Calculated properties

Within r2SCAN, neutral V_{Sb} (site 6 of 6) in AlGa5Sb6 [#6] (24-atom cell, μi = μi(pure element)) is found to have a defect formation enthalpy ΔHf of 3.2 eV. Within optB88-vdW, NbRu12Ta3 [#229] (remark: doubtful: it includes the strain energy of another functional's geometry) is found to have a ΔHf of -0.2 eV per atom. Si_{Ga} (next to 4 Sb) in Ga2In2PSb3 [#38] (1 in every 8 substituted) was studied in r2SCAN, where its ΔE_sub equals 1.1 eV. Neutral V_{Sc} in Ni2ScSi [#194] (periodic cell with 32 atoms) was studied in r2SCAN, where its average nearest-neighbor outward relaxation at the defect site equals -0.085 Å and its maximum displacement of a host atom from its unrelaxed position equals 0.426 Å. Within r2SCAN, Al_{Ge} in AuGeLaSr [#216] (1 in every 8 substituted) is found to have a ΔE_sub of 1.2 eV. Within r2SCAN, the Li2O3Pt(010) surface [#12] (t_film = 4.5 Å) is found to have a mean nearest-neighbour (NN) spacing of 1.899 Å, a slab thickness between the outermost nuclei of 2.834 Å and a closest atom–atom distance of 1.852 Å. Within r2SCAN, Bi_{Pt} in CaF2-type Al2Pt (1 in every 16 substituted) is found to have an average DOS within approximately ±0.4 eV of the Fermi level of 0.347 states/eV per atom. Within WC, Cs2I6Nb [#225] is found to have a computed energy gap of 0.0 eV. Se_{Br} in Br6InSnV [#149] (1 in every 18 substituted) was studied in r2SCAN, where its total spin magnetic moment of the cell equals 5 μ_B and its largest local spin magnetic moment μ_spin equals 2.212 μ_B. Within PBEsol, BaCu4O8Sr3 [#8] is found to have a mass density of 5.551 g/cc, a mean nearest-neighbour (NN) spacing of 2.034 Å, an a-axis lattice constant of 7.356 Å, a b-axis lattice constant of 7.881 Å, a unit-cell parameter c of 8.281 Å and a β (conventional cell) of 102.9 degrees. Co4Pd [#164] was studied in LDA, where its average DOS within approximately ±0.2 eV of the Fermi level equals 0.888 states/eV per atom, its DOS spin polarization near EF equals -58.30 % and its largest local spin magnetic moment μ_spin equals 1.694 μ_B. Within PBEsol, NiPd2 [#12] (remark: without LO-TO splitting) is found to have a highest-frequency Γ mode without LO–TO splitting of 254 cm-1. Within PBEsol, a neutral Al vacancy (next to 10 Al and 2 Ge) in Al8Ge [I4/mmm] (27-atom cell) is found to have an average DOS within approximately ±0.4 eV of the Fermi level of 0.426 states/eV per atom. Within rev-vdW-DF2, neutral V_{Sn} (site 1 of 2) in HfS8Sn2Zr [#119] (24-atom cell, μi = μi(pure element)) (remark: doubtful: it includes the strain energy of another functional's geometry) is found to have a defect formation enthalpy ΔHf of 3.3 eV. A 2D sheet of S7SeZr4 was studied in HLE17, where its electron affinity (EA) equals 6.6 eV. Ir4O7Se [#1] (mid pair) was studied in r2SCAN, where its average DOS within approximately ±0.4 eV of the Fermi level equals 0.501 states/eV per atom and its energy of the pair relative to the two isolated defects equals -0.840 eV. the CuNiO2(100) surface [#12] (t_film = 12.1 Å) was studied in LDA, where its work function Φ equals 5.2 eV. Within r2SCAN, AgPt9Y2 [#123] is found to have an a-axis lattice constant of 4.055 Å and a unit-cell parameter c of 12.19 Å. Within HSE06, the Nb8Ru(101) surface [#139] (t_film = 12.3 Å) is found to have a computed energy gap of 0.0 eV. Within PBEsol, neutral V_{Al} (site 1 of 2) in Al2NbO8Ta [#8] (36-atom cell, μi = μi(pure element)) is found to have a defect formation enthalpy ΔHf of 13.1 eV. Sb_{Se} (next to 3 Ta) in a sheet of MoSe4Ta (1 in every 24 substituted) was studied in HSE06 (remark: doubtful: it includes the strain energy of another functional's geometry), where its ΔE_sub equals 2.5 eV. PtTa2 [#140] was studied in PBEsol, where its K0 equals 255 GPa. Neutral V_{Zr} in Mg2O4Zr [#12] (periodic cell with 42 atoms) was studied in r2SCAN, where its total spin magnetic moment of the cell equals 4 μ_B and its largest local spin magnetic moment μ_spin equals 0.760 μ_B. Within r2SCAN+SOC, the AlCMo2(11-20) surface [#160] (t_film = 7.5 Å) is found to have a surface energy of 2.5 J m⁻². Within EV93, the (100) surface of CaVAs2O8 [C2/m] (4.0 Å film) is found to have a largest local spin magnetic moment μ_spin of 0.094 μ_B. Within r2SCAN, Pd_{Zr} in SZr [#129] (1 in every 16 substituted) (remark: doubtful: the cells may differ in a second way, such as a distortion that only some of them made, so their differences needn't come from the stated change) is found to have an a-axis lattice constant of 3.611 Å, a unit-cell parameter c of 5.556 Å, an avg. dopant–NN distance (6 neighbors) of 2.715 Å and a volume change per atom of 0.630 %. Within HSEsol, the As2MnPdSr(100) surface [#119] (t_film = 8.3 Å) is found to have a computed energy gap of 0.0 eV. The (010) surface of EuIrSn2 [Cmcm] (11.0 Å film) was studied in HISS (remark: doubtful: it includes the strain energy of another functional's geometry), where its surface energy equals 0.7 J m⁻². Within r2SCAN+rVV10, Na_{Sr} in layered perovskite O4RuSr2 [#139] (1 in every 10 substituted) is found to have an average DOS within approximately ±0.4 eV of the Fermi level of 0.461 states/eV per atom. AgAu3Cu2 [#123] was studied in r2SCAN+SOC, where its average DOS within approximately ±0.2 eV of the Fermi level equals 0.291 states/eV per atom. A neutral Sr vacancy in Sr2FeNbO6 [P21/c] (40-atom cell) was studied in HSE12 (remark: not the ground state; doubtful), where its computed largest spacing between adjacent energy levels near the Fermi level equals 2.164 eV, its total spin magnetic moment of the cell equals 18 μ_B and its largest local spin magnetic moment μ_spin equals 4.071 μ_B. Experiment gives undoped Sr2FeNbO6 (cubic double perovskite, Fm-3m) a band gap of 2.06 eV. Neutral Ba_{Sr} in Ba3Sb3Sr2 [#193] (periodic cell with 32 atoms) was studied in HSE06, where its average DOS within approximately ±0.4 eV of the Fermi level equals 0.323 states/eV per atom.